Relaxed structures from a DFT study of Pd on C's site in C (Fd-3m)

They can include metastable forms and reference structures, such as a clean host or a free molecule. Learned potentials proposed many of the starting structures, and made any amorphous part.

A periodic cell (C511Pd, charge +1, net moment 1 μB), relaxed in r2SCAN:
512
Lattice="0 0 14.2401 0 -14.2401 0 14.2401 0 0" pbc="T T T"
C 1.792 -12.459 0.014
C 5.338 -12.459 0.002
C 8.878 -12.458 0.021
C 12.456 -12.456 0.012
C 0.004 -10.669 0.018
C 3.563 -10.677 0.004
C 7.114 -10.677 0.004
C 10.674 -10.674 0.01
C 1.782 -8.895 0.004
C 5.339 -8.897 0.002
C 8.896 -8.897 0.003
C 12.458 -8.879 0.021
C 0.001 -7.113 0.005
C 3.56 -7.118 0.002
C 7.118 -7.118 0.002
C 10.677 -7.115 0.004
C 1.781 -5.339 0.001
C 5.339 -5.339 0.001
C 8.897 -5.339 0.002
C 12.459 -5.338 0.002
C 0.001 -3.561 0.001
C 3.56 -3.56 0
C 7.117 -3.561 0.002
C 10.677 -3.564 0.004
C 1.78 -1.78 -0.001
C 5.338 -1.781 0.001
C 8.895 -1.782 0.004
C 12.458 -1.792 0.014
C 0 0 0.004
C 3.561 -0.001 0.001
C 7.113 -0.001 0.005
C 10.669 -0.004 0.018
C 7.997 -13.35 0.902
C 11.565 -13.35 0.899
C 0.892 -13.349 0.895
C 4.45 -13.35 0.892
C 2.677 -11.567 0.898
C 6.226 -11.569 0.893
C 9.782 -11.567 0.899
C 13.35 -11.565 0.899
C 0.894 -9.783 0.9
C 4.451 -9.787 0.893
C 8.007 -9.787 0.893
C 11.567 -9.783 0.899
C 2.671 -8.007 0.893
C 6.229 -8.008 0.891
C 9.787 -8.007 0.893
C 13.35 -7.997 0.902
C 0.891 -6.226 0.893
C 4.45 -6.229 0.891
C 8.008 -6.229 0.891
C 11.568 -6.227 0.893
C 9.787 -4.451 0.893
C 13.35 -4.45 0.892
C 2.67 -4.449 0.89
C 6.228 -4.45 0.891
C 0.89 -2.67 0.889
C 4.449 -2.671 0.89
C 8.006 -2.672 0.893
C 11.567 -2.677 0.898
C 2.67 -0.89 0.889
C 6.226 -0.891 0.893
C 9.783 -0.894 0.9
C 13.349 -0.892 0.895
C 0.001 -12.459 1.784
C 3.563 -12.459 1.783
C 7.113 -12.459 1.786
C 10.676 -12.458 1.786
C 1.783 -10.677 1.785
C 5.339 -10.678 1.782
C 8.896 -10.677 1.785
C 12.458 -10.676 1.786
C 0.001 -8.894 1.787
C 3.56 -8.898 1.782
C 7.118 -8.898 1.781
C 10.677 -8.896 1.785
C 1.781 -7.118 1.782
C 5.339 -7.118 1.781
C 8.897 -7.118 1.781
C 12.459 -7.113 1.786
C 0 -5.339 1.781
C 3.56 -5.339 1.78
C 7.118 -5.339 1.781
C 10.678 -5.339 1.782
C 1.781 -3.56 1.779
C 5.339 -3.56 1.78
C 8.898 -3.561 1.782
C 12.459 -3.563 1.783
C 0.001 -1.781 1.781
C 3.56 -1.781 1.779
C 7.117 -1.781 1.782
C 10.677 -1.783 1.785
C 1.781 -0.001 1.781
C 5.339 0 1.781
C 8.894 -0.001 1.787
C 12.459 -0.001 1.784
C 2.672 -13.35 2.67
C 9.786 -13.35 2.673
C 13.35 -13.35 2.671
C 6.227 -13.35 2.672
C 0.891 -11.568 2.672
C 4.451 -11.569 2.671
C 8.006 -11.569 2.673
C 11.568 -11.568 2.673
C 2.672 -9.788 2.672
C 6.228 -9.788 2.671
C 9.787 -9.787 2.673
C 13.35 -9.787 2.673
C 0.891 -8.007 2.673
C 4.45 -8.008 2.671
C 8.008 -8.008 2.671
C 11.568 -8.006 2.673
C 2.671 -6.229 2.67
C 6.229 -6.229 2.67
C 9.788 -6.229 2.671
C 13.35 -6.227 2.672
C 0.891 -4.45 2.669
C 4.45 -4.45 2.67
C 11.569 -4.451 2.671
C 8.008 -4.45 2.671
C 2.671 -2.671 2.668
C 6.229 -2.671 2.67
C 9.787 -2.672 2.672
C 13.35 -2.672 2.67
C 0.891 -0.891 2.669
C 4.45 -0.891 2.669
C 8.007 -0.891 2.673
C 11.568 -0.892 2.672
C 1.782 -12.46 3.558
C 5.34 -12.46 3.559
C 8.897 -12.459 3.561
C 12.459 -12.459 3.56
C 0 -10.678 3.56
C 3.561 -10.678 3.56
C 7.117 -10.678 3.56
C 10.678 -10.678 3.561
C 1.781 -8.898 3.561
C 5.339 -8.898 3.56
C 8.897 -8.897 3.56
C 12.459 -8.897 3.561
C 0 -7.118 3.561
C 3.56 -7.119 3.56
C 7.118 -7.118 3.56
C 10.678 -7.117 3.56
C 1.781 -5.34 3.559
C 5.34 -5.34 3.56
C 8.898 -5.339 3.56
C 12.46 -5.34 3.559
C 0.001 -3.563 3.557
C 3.561 -3.561 3.558
C 7.119 -3.56 3.56
C 10.678 -3.561 3.56
C 1.782 -1.783 3.556
C 5.34 -1.781 3.559
C 8.898 -1.781 3.561
C 12.46 -1.782 3.558
C 0.001 -0.001 3.558
C 3.562 -0.001 3.557
C 7.118 0 3.561
C 10.678 -0.001 3.56
C 0.893 -13.352 4.445
C 4.454 -13.35 4.445
C 11.569 -13.351 4.448
C 8.008 -13.35 4.449
C 2.673 -11.57 4.447
C 6.228 -11.569 4.448
C 9.787 -11.568 4.449
C 13.351 -11.569 4.448
C 0.891 -9.788 4.449
C 4.45 -9.789 4.45
C 8.006 -9.787 4.448
C 11.568 -9.787 4.449
C 6.228 -8.008 4.449
C 9.787 -8.007 4.448
C 13.35 -8.008 4.449
C 0.891 -6.231 4.449
C 4.45 -6.23 4.449
C 8.008 -6.229 4.449
C 11.569 -6.228 4.448
C 2.671 -4.452 4.448
C 6.23 -4.45 4.449
C 13.35 -4.454 4.445
C 9.789 -4.45 4.45
C 0.893 -2.674 4.444
C 4.451 -2.672 4.448
C 11.57 -2.673 4.447
C 2.674 -0.893 4.444
C 6.231 -0.891 4.449
C 9.788 -0.891 4.449
C 13.352 -0.893 4.445
C 2.67 -8.009 4.45
C 8.009 -2.671 4.45
C 0.003 -12.461 5.334
C 3.568 -12.461 5.331
C 7.116 -12.459 5.336
C 10.678 -12.46 5.337
C 1.782 -10.679 5.336
C 5.339 -10.679 5.338
C 8.895 -10.677 5.336
C 12.459 -10.678 5.337
C 0.001 -8.898 5.338
C 3.56 -8.899 5.339
C 7.117 -8.898 5.339
C 10.677 -8.895 5.336
C 1.781 -7.12 5.339
C 5.339 -7.119 5.339
C 8.898 -7.118 5.339
C 12.459 -7.116 5.336
C 0.001 -5.342 5.337
C 3.561 -5.341 5.338
C 7.119 -5.339 5.339
C 10.678 -5.339 5.338
C 1.782 -3.563 5.336
C 5.341 -3.561 5.338
C 8.899 -3.56 5.339
C 12.461 -3.568 5.331
C 0.004 -1.788 5.329
C 3.563 -1.783 5.336
C 7.12 -1.781 5.339
C 10.678 -1.782 5.336
C 1.788 -0.004 5.329
C 5.342 -0.001 5.337
C 8.898 -0.001 5.338
C 12.461 -0.003 5.334
C 2.687 -13.353 6.213
C 6.23 -13.35 6.227
C 13.355 -13.355 6.219
C 9.787 -13.35 6.225
C 0.896 -11.571 6.222
C 4.452 -11.57 6.226
C 8.001 -11.567 6.222
C 11.568 -11.568 6.224
C 2.67 -9.79 6.229
C 6.227 -9.788 6.227
C 9.784 -9.784 6.222
C 13.35 -9.787 6.225
C 0.89 -8.01 6.229
C 4.449 -8.009 6.229
C 8.007 -8.007 6.228
C 11.567 -8.001 6.222
C 2.671 -6.232 6.228
C 6.229 -6.229 6.229
C 9.787 -6.227 6.227
C 13.35 -6.23 6.227
C 0.893 -4.455 6.225
C 4.451 -4.452 6.228
C 11.57 -4.452 6.226
C 8.009 -4.449 6.229
C 2.674 -2.675 6.225
C 6.231 -2.671 6.228
C 9.789 -2.671 6.229
C 13.352 -2.687 6.213
C 0.899 -0.899 6.214
C 4.455 -0.893 6.225
C 8.01 -0.89 6.229
C 11.571 -0.896 6.222
C 1.807 -12.464 7.092
C 5.341 -12.46 7.117
C 8.886 -12.459 7.107
C 12.461 -12.462 7.11
C 0.001 -10.68 7.115
C 3.563 -10.679 7.117
C 7.114 -10.677 7.116
C 10.672 -10.672 7.107
C 1.78 -8.9 7.119
C 5.338 -8.898 7.118
C 8.895 -8.895 7.117
C 12.458 -8.886 7.107
C 0.001 -7.119 7.118
C 3.56 -7.12 7.119
C 7.117 -7.118 7.119
C 10.677 -7.114 7.116
C 1.782 -5.343 7.117
C 5.34 -5.34 7.118
C 8.898 -5.339 7.118
C 12.46 -5.341 7.117
C 0.004 -3.57 7.111
C 3.563 -3.563 7.117
C 7.12 -3.56 7.119
C 10.678 -3.563 7.117
C 1.787 -1.787 7.112
C 5.343 -1.783 7.117
C 8.9 -1.78 7.119
C 12.463 -1.807 7.092
C 0.014 -0.014 7.093
C 3.57 -0.004 7.111
C 7.118 -0.001 7.118
C 10.68 -0.001 7.115
C 0.941 -13.359 7.958
C 4.454 -13.352 8.006
C 11.577 -13.351 7.997
C 8.004 -13.349 8.007
C 2.678 -11.571 8.003
C 6.227 -11.568 8.008
C 9.759 -11.56 7.982
C 13.351 -11.577 7.996
C 0.889 -9.791 8.01
C 4.45 -9.788 8.008
C 7.999 -9.783 8.005
C 11.559 -9.759 7.982
C 2.67 -8.01 8.009
C 6.226 -8.007 8.008
C 9.783 -7.999 8.005
C 13.349 -8.005 8.007
C 0.891 -6.23 8.008
C 4.45 -6.231 8.009
C 8.007 -6.226 8.008
C 11.568 -6.227 8.008
C 2.674 -4.455 8.006
C 6.231 -4.45 8.009
C 9.788 -4.451 8.008
C 13.352 -4.454 8.006
C 0.899 -2.686 8
C 4.455 -2.674 8.006
C 8.01 -2.67 8.009
C 11.571 -2.678 8.003
C 2.685 -0.899 8
C 6.23 -0.891 8.008
C 9.791 -0.889 8.01
C 13.359 -0.941 7.958
C 0.057 -12.483 8.842
C 12.483 -0.057 8.842
C 3.565 -12.461 8.896
C 7.115 -12.459 8.898
C 10.646 -12.446 8.876
C 1.784 -10.68 8.898
C 5.339 -10.678 8.899
C 8.882 -10.669 8.895
C 12.445 -10.646 8.876
C 0 -8.895 8.899
C 3.561 -8.898 8.899
C 7.113 -8.894 8.899
C 10.669 -8.882 8.895
C 1.781 -7.119 8.899
C 5.339 -7.118 8.899
C 8.894 -7.113 8.899
C 12.459 -7.115 8.898
C 0.001 -5.342 8.898
C 3.563 -5.342 8.898
C 7.118 -5.339 8.899
C 10.678 -5.339 8.899
C 1.788 -3.57 8.896
C 5.342 -3.563 8.898
C 8.898 -3.561 8.899
C 12.461 -3.565 8.896
C 0.014 -1.807 8.885
C 3.57 -1.788 8.896
C 7.118 -1.781 8.899
C 10.679 -1.784 8.898
C 1.807 -0.014 8.885
C 5.341 -0.001 8.898
C 8.895 0 8.9
C 13.595 -13.595 9.544
C 11.398 -11.399 9.664
C 2.68 -13.355 9.785
C 6.228 -13.35 9.789
C 9.773 -13.345 9.794
C 0.903 -11.577 9.789
C 4.451 -11.569 9.789
C 8 -11.565 9.789
C 2.674 -9.787 9.79
C 6.226 -9.787 9.789
C 9.75 -9.75 9.787
C 13.345 -9.773 9.794
C 0.892 -8.005 9.79
C 4.45 -8.008 9.79
C 7.997 -7.997 9.789
C 11.565 -8 9.789
C 2.672 -6.23 9.789
C 6.227 -6.227 9.79
C 9.786 -6.226 9.789
C 13.35 -6.228 9.789
C 0.893 -4.454 9.788
C 4.454 -4.454 9.789
C 8.008 -4.45 9.79
C 11.569 -4.451 9.789
C 2.687 -2.687 9.787
C 6.23 -2.672 9.789
C 9.787 -2.674 9.79
C 13.355 -2.68 9.785
C 0.941 -0.941 9.78
C 4.454 -0.893 9.788
C 8.004 -0.892 9.791
C 11.577 -0.903 9.789
Pd 12.519 -12.52 10.62
C 1.789 -12.462 10.678
C 5.339 -12.459 10.68
C 8.887 -12.456 10.683
C 3.562 -10.678 10.68
C 7.113 -10.676 10.681
C 0.023 -10.646 10.694
C 10.634 -10.634 10.676
C 1.792 -8.886 10.681
C 5.338 -8.897 10.68
C 8.878 -8.879 10.681
C 12.456 -8.887 10.683
C 0.001 -7.115 10.681
C 3.563 -7.116 10.68
C 7.113 -7.113 10.68
C 10.676 -7.113 10.681
C 1.782 -5.341 10.68
C 5.34 -5.34 10.68
C 8.897 -5.338 10.68
C 12.459 -5.339 10.68
C 0.003 -3.565 10.679
C 3.568 -3.568 10.678
C 7.116 -3.563 10.68
C 10.678 -3.562 10.68
C 1.807 -1.807 10.676
C 5.341 -1.782 10.68
C 8.886 -1.792 10.681
C 12.461 -1.789 10.678
C 0.057 -0.057 10.656
C 3.565 -0.003 10.679
C 7.115 -0.001 10.681
C 10.646 -0.024 10.694
C 0.903 -13.351 11.563
C 4.451 -13.351 11.57
C 8 -13.35 11.574
C 2.675 -11.568 11.571
C 6.226 -11.568 11.571
C 9.768 -11.565 11.574
C 0.917 -9.759 11.58
C 4.45 -9.787 11.571
C 8 -9.783 11.572
C 11.565 -9.768 11.574
C 2.677 -8.001 11.572
C 6.226 -8.006 11.571
C 9.782 -8 11.572
C 13.35 -8 11.574
C 0.891 -6.227 11.571
C 4.451 -6.228 11.571
C 8.006 -6.227 11.571
C 11.568 -6.226 11.571
C 2.673 -4.452 11.57
C 6.228 -4.451 11.571
C 9.787 -4.45 11.571
C 13.351 -4.451 11.57
C 0.896 -2.678 11.568
C 4.452 -2.673 11.57
C 8.001 -2.677 11.572
C 11.568 -2.676 11.571
C 2.678 -0.896 11.568
C 6.227 -0.892 11.571
C 9.759 -0.917 11.58
C 13.351 -0.903 11.563
C 11.398 -13.475 11.741
C 13.475 -11.398 11.741
C 3.562 -12.46 12.461
C 7.113 -12.458 12.464
C 10.634 -12.464 12.505
C 0.023 -12.446 12.494
C 1.792 -10.672 12.467
C 5.338 -10.678 12.462
C 8.889 -10.674 12.465
C 12.463 -10.634 12.505
C 0.004 -8.882 12.471
C 3.563 -8.895 12.462
C 7.114 -8.896 12.463
C 10.674 -8.889 12.465
C 1.783 -7.114 12.462
C 5.339 -7.117 12.461
C 8.896 -7.115 12.463
C 12.458 -7.113 12.464
C 0 -5.339 12.461
C 3.561 -5.339 12.461
C 7.117 -5.339 12.461
C 10.678 -5.338 12.462
C 1.782 -3.563 12.461
C 5.339 -3.561 12.461
C 8.895 -3.564 12.462
C 12.459 -3.562 12.461
C 0.001 -1.784 12.46
C 3.563 -1.782 12.461
C 7.114 -1.783 12.462
C 10.672 -1.793 12.467
C 1.784 -0.001 12.46
C 5.339 -0.001 12.461
C 8.882 -0.004 12.471
C 12.445 -0.024 12.494
C 2.67 -2.671 13.35
C 0.889 -0.889 13.349
C 6.226 -13.35 13.353
C 9.75 -13.353 13.39
C 2.674 -13.35 13.352
C 13.345 -13.345 13.366
C 0.917 -11.56 13.38
C 4.45 -11.568 13.352
C 8 -11.567 13.357
C 11.565 -11.565 13.371
C 2.677 -9.784 13.356
C 6.226 -9.787 13.353
C 9.786 -9.786 13.354
C 13.352 -9.75 13.389
C 0.894 -7.999 13.357
C 4.451 -8.007 13.352
C 8.007 -8.007 13.352
C 11.567 -8 13.357
C 2.672 -6.227 13.352
C 6.228 -6.229 13.351
C 9.787 -6.227 13.353
C 13.35 -6.226 13.353
C 0.891 -4.451 13.351
C 8.006 -4.451 13.352
C 11.568 -4.45 13.352
C 4.45 -4.45 13.351
C 6.227 -2.672 13.352
C 9.784 -2.677 13.356
C 13.35 -2.674 13.352
C 4.45 -0.891 13.351
C 7.999 -0.894 13.357
C 11.559 -0.917 13.38
